Calculated properties

formula, space group, case, lab value, functional, work function [eV]
BaAg4Al4, I422, (112) slab, -, r2SCAN, 3.63
MgCu2-type ZrV2, -, (311) slab, -, PBEsol, 3.82
Nb2IrAl3, P63/mmc, (10-10) surface, -, PBEsol, 3.96
ZrNbAl6, P4/mmm, (101) slab, -, r2SCAN, 4.37
MgHf2N3, Immm, (130) slab, -, r2SCAN, 1.92
MoTc2Si, P4/mmm, (311) slab, -, PBEsol, 4.40
Ni4Pt, I4/m, (110) slab, -, r2SCAN, 4.35
fluorite-type PtAl2, -, (331) slab, -, r2SCAN, 4.45
BaAg8, Cmmm, (010) slab, -, r2SCAN, 2.19
Ba4Pb3Ti4Nb4O24, P-42m, (001) slab, -, r2SCAN, 3.08
BiPd3Te2, P63/mmc, (10-16) slab, -, r2SCAN+rVV10, 4.78
MgPdAs, I4/mmm, (116) surface, -, PBEsol, 4.07
MoSi2, Cccm, (011) slab, MoSi2 (I4/mmm): work function 4.73 eV, r2SCAN, 5.04
SnTe4, R-3m, (01-15) surface, -, r2SCAN+rVV10, 4.65
TaCuSi, P4/nmm, (111) surface, -, r2SCAN, 4.80
HfTaAs2, P-6m2, (11-20) surface, -, r2SCAN+rVV10, 4.39
C15 Laves phase BaPd2, Fd-3m, (111) slab, -, r2SCAN, 2.17
LiScAl2, P4/mmm, (221) slab, -, r2SCAN+rVV10, 2.84
PtZn4, P213, (110) slab, -, r2SCAN, 4.53
LiGa2, Cmmm, (100) surface, -, r2SCAN, 3.77
SrMg2Si2, I4/mmm, (114) surface, -, r2SCAN, 3.45
Ni3Ge4, C2/m, "(20-1) slab, no spin", -, r2SCAN, 4.50
Y3NiRh2, Cmcm, "(010) slab, no spin", -, r2SCAN, 2.96
TiV2N3, R-3m, (01-12) slab, -, r2SCAN, 3.52
La4Ir2Sn3Ge2, C2/m, (100) surface, -, r2SCAN, 3.46
Na6Ti7O14, R-3, (0001) slab, -, r2SCAN, 2.78
CaMg2Rh, Pnma, (101) surface, -, r2SCAN, 2.54
SrPd2Al2, I4/mmm, (100) slab, -, r2SCAN, 3.67
Ti3SiC2, P63/mmc, (10-14) surface, Ti3SiC2 (P63/mmc): work function 5.07 eV, r2SCAN, 4.51
HfTiN, Cmmm, (130) slab, -, r2SCAN, 3.97
CrAlSi, I4mm, (110) slab, -, r2SCAN, 4.53
ScIr2In, Fm-3m, (110) slab, -, r2SCAN, 4.36